Crystal	System	Functional	Remark	Shortest Si–O bond length [angstrom]	Maximum Si–O bond length [angstrom]	Interatomic distance of the Si-F bond (substrate to adsorbate) [angstrom]
amorphous SiO2 with 4.1 OH per nm²	surface Si atom (bonded to 3 O, and to F of the adsorbate; 1.7 Å below the adsorbate-free surface's top heavy atom) beside reacted XeF2 (split into FXe (on O) and F (on Si)), coverage 0.69 per nm²	r²SCAN+rVV10	one small patch, and a learned potential made the glass; the surface is metastable, as it has a lower form; other products may be lower	1.60	1.62	1.60